First-principles data

We ran rev-vdW-DF2 on substitutional defect Ge_Te in an unsupported 2H-MoTe<sub>2</sub> sheet one monolayer thick (remark: a lower bound, as the guest's own compounds aren't counted; not checked against measurements) and found that its neutral-state formation energy, Mo-rich, relative to Ge in the cubic diamond structure (Fd-3m) is 1.21 eV and its neutral-state formation energy, Te-rich, relative to Ge in the cubic diamond structure (Fd-3m) is 1.47 eV.
We ran DFT-HSE06 on substitutional defect As_S in an unsupported 2H-MoS<sub>2</sub> sheet one monolayer thick (remark: not checked against measurements) and found that its neutral-defect formation energy with μ_As from solid As and μ_S from α-S is 2.24 eV.
We ran DFT-HSE06 on substitutional Ni on the Se site in freestanding 1T-PtSe<sub>2</sub> monolayer (remark: depends on the cell's size; a hybrid suits the metal reservoir poorly; not checked against measurements) and found that its formation energy when neutral (from fcc Ni and solid Se) is 1.81 eV.
We ran r2SCAN+rVV10 on Nb on Zr's site in free-standing monolayer 1T-ZrSe2 (remark: a lower bound, as the guest's own compounds aren't counted; not checked against measurements) and found that its neutral dopant formation energy in Zr-rich conditions with bcc Nb as the dopant reference is 2.32 eV and its neutral dopant formation energy in Se-rich conditions with bcc Nb as the dopant reference is -2.16 eV.
When F adsorbed on free-standing single-layer 2H-WSe<sub>2</sub> is calculated with rev-vdW-DF2 (remark: not checked against measurements), the formation enthalpy of the neutral defect with respect to F<sub>2</sub>(g) is -0.74 eV.
When Cr substituting for W adjacent to V_S in free-standing monolayer 2H-WS<sub>2</sub> is calculated with DFT-HSE06 (remark: a hybrid suits the metal reservoir poorly; not checked against measurements), the formation energy when neutral (from bcc Cr, bcc W and α-S) is 4.29 eV.
We ran r2SCAN+rVV10 on substitutional Pd on the S site in freestanding 1T-SnS<sub>2</sub> monolayer (remark: not checked against measurements) and found that its formation energy when neutral (from fcc Pd and α-S) is 1.91 eV.
When F adsorbed on free-standing single-layer 2H-MoSe<sub>2</sub> is calculated with rev-vdW-DF2 (remark: not checked against measurements), the formation enthalpy of the neutral defect with respect to F<sub>2</sub>(g) is -0.77 eV.
We ran DFT-HSE06 on Cl at the S site of a free-standing 2H-phase Janus WSSe monolayer (remark: not checked against measurements) and found that its E<sub>form</sub> (neutral) relative to the isolated Cl<sub>2</sub> molecule and α-S is 1.79 eV.
We ran DFT-HSE06 on Au-for-Pd substitution in suspended single-layer penta-PdS<sub>2</sub> (remark: a hybrid suits the metal reservoir poorly; a lower bound, as the guest's own compounds aren't counted; not checked against measurements) and found that its formation energy of the neutral defect under S-rich conditions, with μ_Au referenced to fcc Au is 0.51 eV and its formation energy of the neutral defect under Pd-rich conditions, with μ_Au referenced to fcc Au is 1.79 eV.
When Ge on B's site in free-standing monolayer h-BN is calculated with DFT-HSE06 (remark: depends on the cell's size; not checked against measurements), the formation energy when neutral (from diamond-structure Ge and α-B) is 4.87 eV.
We ran r2SCAN+rVV10 on substitutional Ga on the Sn site in freestanding 1T-SnSe<sub>2</sub> monolayer (remark: not checked against measurements) and found that its neutral-defect formation energy with μ_Ga from solid Ga and μ_Sn from α-Sn is 0.88 eV.